Computed values

- C16H6CuN8 [P-1]: r²SCAN+rVV10 main component Vzz of the EFG tensor at Cu -3.41 ×10²¹ V/m², Cu quadrupolar asymmetry parameter ηQ 0.75, magnitude of e²qQ/h at the Cu site 18.1 MHz, position of the highest-frequency peak in the copper NQR spectrum 9.87 MHz